Simulation summary

* Sn₃K₂Te₅ (#12), (100) slab, 13.6 Å thick film: hybrid DFT (HSE06) surface energy 0.09 J/m²
* NiZrGe (#62), (001) slab, 14.6 Å thick film: DFT (PBEsol) surface energy 2.59 J/m²
* MoY₆Sb₂ (#189), (101̄0) slab, 7.0 Å thick film: PET-MAD-S 1.6 (machine-learned potential) surface energy 0.96 J/m²
* CsPO2H2 (Pnma), (010) surface, 9.9 Å film: DFT (PBEsol) surface energy 0.13 J/m²
* AuBaSbTe₃ (#11), (010) slab, 4.4 Å thick film: DFT (r2SCAN) surface energy 0.26 J/m²
* RuTi₂ (#63), (010) slab, 6.6 Å thick film: r2SCAN+D3(BJ)-ATM surface energy 2.80 J/m²
* Fe₂Na₂OSe₂ (#139), (100) slab, 6.0 Å thick film: PET-OMat-S (machine-learned potential) surface energy 0.67 J/m²
* CoIrTi₆ (#139), (100) slab, 8.5 Å thick film: DFT (r2SCAN) (remark: doubtful) surface energy 1.97 J/m²
* GaPdY₂ (#123), (110) slab, 7.4 Å thick film: DFT (PBEsol) surface energy 1.23 J/m²
* Ga₂MnO₄ (#12), (110) slab, 5.7 Å thick film: PET-OMat-S (machine-learned potential) (remark: not the ground state) surface energy 0.71 J/m²
* In₂Ir₂La (#139), (100) slab, 6.4 Å thick film: BEEF-vdW (remark: doubtful: it includes the strain energy of another functional's geometry) surface energy 1.03 J/m²
* Sc2ZrNiAu2Al3 (Amm2), (010) surface, 12.5 Å film: DFT (r2SCAN) surface energy 1.74 J/m²
* Zn₄Au₅Ge (#123), (110) slab, 9.1 Å thick film: optPBE-vdW (remark: doubtful: it includes the strain energy of another functional's geometry) surface energy 0.59 J/m²
* PdKCsH₂ (#107), (110) slab, 12.0 Å thick film: DFT (LDA) (remark: doubtful: it includes the strain energy of another functional's geometry) surface energy 0.23 J/m²
* Pt₅W (#65), (010) slab, 17.6 Å thick film: hybrid DFT (HSE06) (remark: doubtful: it includes the strain energy of another functional's geometry) surface energy 1.75 J/m²
* Fe3AlGe (R-3m), (10-11) surface, 8.4 Å film: hybrid DFT (HSE06) (remark: doubtful: it includes the strain energy of another functional's geometry) surface energy 1.85 J/m²
* ordered Ta₁.₅Nb₀.₅Mn (#123), (101) slab, 11.7 Å thick film: DFT (r2SCAN) surface energy 3.15 J/m²
* TaTi₃C₂N₂ (#166), (112̄0) slab, 6.1 Å thick film: DFT (PBEsol) surface energy 3.40 J/m²
* PuSrO₄ (#166), (112̄0) slab, 5.8 Å thick film: LDA+U (remark: doubtful: it includes the strain energy of another functional's geometry) surface energy 1.02 J/m²
* Rh₃GeBi₂ (#36), (100) slab, 11.6 Å thick film: hybrid DFT (HSE06) (remark: doubtful: it includes the strain energy of another functional's geometry) surface energy 0.83 J/m²
* La₃P₂S (#164), (112̄0) slab, 6.3 Å thick film: hybrid DFT (HSE06) (remark: doubtful: it includes the strain energy of another functional's geometry) surface energy 1.29 J/m²
* HgLiCsF₆ (#149), (112̄0) slab, 5.5 Å thick film: DFT (PBEsol) (remark: doubtful: the cells may differ in a second way, such as a distortion that only some of them made, so their differences needn't come from the stated change) surface energy 0.12 J/m²
* CuPd (#166), (101̄0) slab, 9.3 Å thick film: MEAM (force field) surface energy 1.54 J/m²
* NiSnSb (Pmn21), (110) surface, 8.7 Å film: r2SCAN+rVV10 surface energy 0.95 J/m²